| Formula | Space group | Functional | Result |
|---|---|---|---|
| FeMn2Ge | F-43m | r2SCAN | Mn 3d orbital occupancy per atom 5.8; DOS-weighted average of E − E_F over occupied Mn 3d states -2.65 eV; Fe 3d orbital occupancy per atom 6.9; DOS-weighted average of E − E_F over occupied Fe 3d states -2.23 eV; Ge 4s orbital occupancy per atom 1.5; DOS-weighted average of E − E_F over occupied Ge 4s states -9.86 eV |
| cesium tetrabromomercurate (Cs2HgBr4) | P2_1/c | r2SCAN+rVV10 | Cs 5p orbital occupancy per atom 6.0; centre of gravity of the occupied Cs 5p states with respect to the top of the valence band -6.73 eV; Hg 5d orbital occupancy per atom 10; centre of gravity of the occupied Hg 5d states with respect to the top of the valence band -5.51 eV; Br 4p orbital occupancy per atom 5.6; centre of gravity of the occupied Br 4p states with respect to the top of the valence band -1.06 eV |
| AlPtRuSc | F-43m | r2SCAN | Sc 3d orbital occupancy per atom 1.9; DOS-weighted average of E − E_F over occupied Sc 3d states -3.14 eV; Ru 4d orbital occupancy per atom 7.6; DOS-weighted average of E − E_F over occupied Ru 4d states -2.37 eV; Pt 5d orbital occupancy per atom 8.9; DOS-weighted average of E − E_F over occupied Pt 5d states -4.51 eV |
| Sn3Li2Br8 | C2/m | r2SCAN+rVV10 | Sn 5s orbital occupancy per atom 2.0; centre of gravity of the occupied Sn 5s states with respect to the top of the valence band -4.96 eV; Sn 5p orbital occupancy per atom 1.4; Br 4p orbital occupancy per atom 5.4; centre of gravity of the occupied Br 4p states with respect to the top of the valence band -2.37 eV |
| Al8YCa3 | R3m | r2SCAN | Y 4d orbital occupancy per atom 2.3; DOS-weighted average of E − E_F over occupied Y 4d states -1.87 eV; Al 3p orbital occupancy per atom 2.5; DOS-weighted average of E − E_F over occupied Al 3p states -2.90 eV |
| SrCa2Au6 | Immm | r2SCAN | Au 5d orbital occupancy per atom 9.8; DOS-weighted average of E − E_F over occupied Au 5d states -4.38 eV |
| CeOI2 | R3m | r2SCAN+rVV10 | Ce 5d orbital occupancy per atom 1.6; centre of gravity of the occupied Ce 5d states with respect to the top of the valence band -3.46 eV; Ce 4f orbital occupancy per atom 1.0; centre of gravity of the occupied Ce 4f states with respect to the top of the valence band -1.87 eV; O 2p orbital occupancy per atom 4.6; centre of gravity of the occupied O 2p states with respect to the top of the valence band -3.63 eV |
| MoCaO3 | P-1 | r2SCAN+U | Mo 4d orbital occupancy per atom 3.8; centre of gravity of the occupied Mo 4d states with respect to the top of the valence band -3.99 eV; O 2p orbital occupancy per atom 5.1; centre of gravity of the occupied O 2p states with respect to the top of the valence band -3.97 eV |
| Ba4S3 | R-3m | r2SCAN+rVV10 | Ba 5p orbital occupancy per atom 6.0; DOS-weighted average of E − E_F over occupied Ba 5p states -14.49 eV; S 3p orbital occupancy per atom 5.5; DOS-weighted average of E − E_F over occupied S 3p states -3.67 eV |
| β-tungsten diphosphide | - | r2SCAN | W 5d orbital occupancy per atom 5.2; DOS-weighted average of E − E_F over occupied W 5d states -3.48 eV; P 3p orbital occupancy per atom 3.4; DOS-weighted average of E − E_F over occupied P 3p states -4.87 eV |
| Al3InPd4 | R-3m | r2SCAN | Al 3p orbital occupancy per atom 2.1; DOS-weighted average of E − E_F over occupied Al 3p states -4.27 eV |
| ZnIrY | Cmcm | r2SCAN | Y 4d orbital occupancy per atom 2.2; DOS-weighted average of E − E_F over occupied Y 4d states -2.44 eV; Ir 5d orbital occupancy per atom 8.3; DOS-weighted average of E − E_F over occupied Ir 5d states -2.40 eV; Zn 3d orbital occupancy per atom 9.9; DOS-weighted average of E − E_F over occupied Zn 3d states -7.31 eV |